First-principles data

PET-OMAD-S (machine-learned potential) run on SrCa2Zn2Ga2 (R-3m), (11-20) surface, 4.5 Å film finished: surface formation energy = 0.64 J m-2
r2SCAN run on Ca2Mg3La (P4/mmm), neutral Mg-on-La antisite, 72-atom cell finished: max. displacement of host atoms = 0.227 Å
r2SCAN run on TiRuFeGe (No. 216), thallium substituting for germanium, 1 out of 8 finished: calculated max. energy gap near EF = 0.276 eV, calculated energy gap between occupied and unoccupied states = 0.000 eV
rVV10 run on Ta3WS6Te2 (P1) finished: a-axis length = 3.366 Å, b-axis length = 5.900 Å, c-axis lattice parameter = 13.60 Å
r2SCAN run on Ra₂LaOsO₆(110) slab (No. 225), film thickness 12.2 Å (remark: not the ground state; doubtful: the gap is so narrow that the bands may be crossed or inverted) finished: calculated band gap Eg = 0.07 eV
r2SCAN+D3(BJ) run on VSn₂S₂Se₄ (No. 8), sheet, 1L (remark: doubtful: it includes the strain energy of another functional's geometry) finished: heat of formation = -0.46 eV per atom
r2SCAN+rVV10 run on BiTe₂Br₄ (No. 2), antimony substituting for tellurium (site 2 of 2), 1 out of 8 finished: ΔE_sub = 0.25 eV
rMS-RPBEl run on La₅Ag₄(010) slab (No. 12), film thickness 8.0 Å finished: work function Φ = 2.68 eV
HSE06 run on NbCoSi(001) slab (No. 129), film thickness 12.3 Å finished: work function Φ = 3.37 eV
r2SCAN+D3(BJ) run on MgCd₅S₄Te₂ (No. 8), zinc substituting for cadmium (site 3 of 5), 1 out of 15 finished: calculated max. energy gap near EF = 1.386 eV, calculated energy gap between occupied and unoccupied states = 1.386 eV
HISS run on ordered Cd₀.₈Zn₀.₂S(112̄0) slab (No. 160), film thickness 4.0 Å finished: electron affinity = 3.38 eV
r2SCAN run on K₂LaO₆I (No. 225) finished: a-axis length = 8.495 Å
HSE06 run on Pt₃Ni₂Al(010) slab (No. 65), film thickness 11.6 Å (remark: doubtful: it includes the strain energy of another functional's geometry) finished: surface formation energy = 1.84 J m-2
r2SCAN run on Ac₂O₂BrCl (No. 99) finished: density ρ = 7.366 g cm⁻³, average distance from each atom to its closest neighbor = 2.767 Å, Br–neighbour distance averaged over the 18 closest atoms = 3.699 Å, Cl–neighbour distance averaged over the 18 closest atoms = 3.660 Å
HSE06 run on Ag₂HgSnS₃Te (No. 8), neutral tin-site vacancy, 32-atom simulation cell finished: calculated max. energy gap near EF = 1.044 eV, calculated energy gap between occupied and unoccupied states = 1.044 eV
r2SCAN-L run on ordered BeSe₀.₅Te₀.₅ (No. 122) (remark: doubtful) finished: electron band mass = 0.36 m0
r2SCAN+D3(BJ) run on Al₆BP₇ (No. 160), selenium substituting for phosphorus (site 4 of 7), 1 out of 21 finished: ΔE_sub = 0.76 eV
r2SCAN run on HfZr₄TiN₆ (No. 6) finished: a-axis length = 5.548 Å, b-axis length = 3.200 Å, c-axis lattice parameter = 7.829 Å
MS1 run on lithium triniobate (LiNb₃O₈) (No. 8), lead substituting for lithium, 1 out of 4 (remark: doubtful: it includes the strain energy of another functional's geometry) finished: ΔE_sub = 3.53 eV
HSE12s run on BaSr₂Pd(001) slab (No. 63), film thickness 5.2 Å finished: work function Φ = 2.35 eV
rVV10 run on silicon telluride (Si₂Te₃) (No. 162), sheet, 1L finished: cleaving energy = 0.42 J m-2
PBEsol run on YRu₄P₂ (No. 136) finished: calculated band gap Eg = 0.00 eV
WC run on Mn₂IrRh₂PtAl₂ (No. 115) finished: magnetization M = 1.10 μB per atom
r2SCAN+D3(BJ) run on HfTaS₂Te₂ (No. 156), neutral native tantalum interstitial, 24-atom simulation cell finished: max. displacement of host atoms = 0.414 Å